{"compound": "Pd₈La₂Sb", "space_group": "Amm2", "method": "r2SCAN", "interband imaginary permittivity ε″ at 0.5 eV": 54, "interband imaginary permittivity ε″ at 0.75 eV": 36, "interband imaginary permittivity ε″ at 1 eV": 35, "interband imaginary permittivity ε″ at 1.25 eV": 32, "interband imaginary permittivity ε″ at 1.5 eV": 30, "interband imaginary permittivity ε″ at 2 eV": 21}
{"compound": "GaRhRuZr", "space_group": "F4̄3m", "method": "r2SCAN", "interband imaginary permittivity ε″ at 0.5 eV": 33, "interband imaginary permittivity ε″ at 0.75 eV": 29, "interband imaginary permittivity ε″ at 1 eV": 30, "interband imaginary permittivity ε″ at 1.25 eV": 27, "interband imaginary permittivity ε″ at 1.5 eV": 26, "interband imaginary permittivity ε″ at 2 eV": 24}
{"compound": "CaCu5-type Fe₅Gd", "space_group": "P6/mmm", "method": "r2SCAN", "interband imaginary permittivity ε″ at 0.5 eV": 40, "interband imaginary permittivity ε″ at 0.75 eV": 36, "interband imaginary permittivity ε″ at 1 eV": 30, "interband imaginary permittivity ε″ at 1.25 eV": 32, "interband imaginary permittivity ε″ at 1.5 eV": 24, "interband imaginary permittivity ε″ at 2 eV": 20}
{"compound": "Sn₈NiY₄", "space_group": "Pmm2", "method": "r2SCAN", "interband imaginary permittivity ε″ at 0.5 eV": 77, "interband imaginary permittivity ε″ at 0.75 eV": 48, "interband imaginary permittivity ε″ at 1 eV": 30, "interband imaginary permittivity ε″ at 1.25 eV": 26, "interband imaginary permittivity ε″ at 1.5 eV": 24, "interband imaginary permittivity ε″ at 2 eV": 20}
{"compound": "TiInSe₂", "space_group": "R3m", "method": "r2SCAN", "interband imaginary permittivity ε″ at 3 eV": 8.7, "interband imaginary permittivity ε″ at 5 eV": 9.4}
{"compound": "Pt₂CaSi", "space_group": "P6₂22", "method": "r2SCAN", "interband imaginary permittivity ε″ at 0.5 eV": 36, "interband imaginary permittivity ε″ at 0.75 eV": 31, "interband imaginary permittivity ε″ at 1 eV": 28, "interband imaginary permittivity ε″ at 1.25 eV": 26, "interband imaginary permittivity ε″ at 1.5 eV": 19, "interband imaginary permittivity ε″ at 2 eV": 11}
{"compound": "Nb4Pt", "space_group": "C2/m", "method": "r2SCAN", "interband imaginary permittivity ε″ at 3 eV": 20, "interband imaginary permittivity ε″ at 5 eV": 13}
{"compound": "WV₃Nb₂", "space_group": "R3̄m", "method": "r2SCAN", "interband imaginary permittivity ε″ at 0.5 eV": 54, "interband imaginary permittivity ε″ at 0.75 eV": 47, "interband imaginary permittivity ε″ at 1 eV": 41, "interband imaginary permittivity ε″ at 1.25 eV": 41, "interband imaginary permittivity ε″ at 1.5 eV": 41, "interband imaginary permittivity ε″ at 2 eV": 37}